When VRuO4 [Cmmm] (+1.2% uniaxial strain along [001]) is calculated with CHGNet 0.3.0 (machine-learned potential) (remark: doubtful: it relaxed to a cell whose proportions differ from the given one's by over 8%), the atomic volume is 10.7 A^3/atom.